Calculations on HfWS2Te2 (No. 156) with r2SCAN+rVV10 yield a D(E) averaged from about 0.2 eV below to about 0.2 eV above EF of 0.244 states/eV per atom.

Calculations on W2MoC2Si (No. 38) with r2SCAN+SOC yield a D(E) averaged from about 0.2 eV below to about 0.2 eV above EF of 0.401 states/eV per atom.